Si: silicon with 3 N added, in charge state +1, structure 5374b4 by PBEsol -> energy relative to the initial configuration -0.79 eV